Computed values

At the r2SCAN+rVV10 level, the Br_Te defect in BiSbTe3 [P2/m] (ordered alloy, 1e Wyckoff site, mixed Sb2Bi4 coordination shell, average bond length 3.23 Å) shows a QTAIM charge of the Br atom with the defect in the +1 charge state of -0.63 e.